Simulation summary

## Si(111), with one CH3 on each top Si atom, F atom (in CF2; bonded to C; one of 2 alike) of reacted CF2 (turned into C2H3F2 (with CH3 from the slab, on Si)), coverage 0.87 per nm²
r2SCAN+rVV10 results
remark: other products may be lower
internuclear distance of the fluorine-carbon bond: 1.39 Å
z − z(top heavy atom of the adsorbate-free surface): 0.4 Å